According to rVV10, rhombohedral lead zinc telluride PbZnTe₂ in R3m, rhombohedral (biaxially strained by +1% in the (0001) plane) has a frequency of the lowest Γ-point optical mode (negative values denote imaginary frequencies) of 21.74 cm⁻¹.
According to PET-OMat-S (machine-learned potential), tetragonal V-Ru-Mn compound VRuMn₂ in P4/mmm, tetragonal (remark: not the ground state) has a frequency of the lowest Γ-point optical mode (negative values denote imaginary frequencies) of 157.2 cm⁻¹.
At the MACE-MPA-0 (machine-learned potential) level, orthorhombic MgIrRuMnC in Pmmm, orthorhombic (remark: not the ground state) shows a frequency of the lowest Γ-point optical mode (negative values denote imaginary frequencies) of 74.25 cm⁻¹.
According to SevenNet-l3i5 (machine-learned potential), orthorhombic Ni-Co-Al compound Ni₂CoAl₅ in Imm2, orthorhombic has a frequency of the lowest Γ-point optical mode (negative values denote imaginary frequencies) of 55.33 cm⁻¹.
According to rVV10, rhombohedral bismuth sulfide Bi₃S₄ in R3̄m, rhombohedral has a frequency of the lowest Γ-point optical mode (negative values denote imaginary frequencies) of 32.28 cm⁻¹.
According to r²SCAN+D3(BJ), C9H9ClO3 in P21 (at 0.5 GPa) has a frequency of the lowest Γ-point optical mode (negative values denote imaginary frequencies) of 21.78 cm⁻¹.
At the PET-OMAD-S (machine-learned potential) level, tetragonal strontium copper antimonide SrCu₄Sb₄ in I4/m, tetragonal shows a frequency of the lowest Γ-point optical mode (negative values denote imaginary frequencies) of 58.86 cm⁻¹.
At the PBEsol level, trigonal gold gallium phosphide Au₄Ga₃P₃ in P3m1, trigonal shows a frequency of the lowest Γ-point optical mode (negative values denote imaginary frequencies) of -30.46 cm⁻¹.